Calculated properties

crystal, theory, theoretical smallest direct gap [eV], experiment
chalcopyrite copper gallium telluride, RS-DDH, 1.035, "band gap 1.24 eV (300 K, p-type)"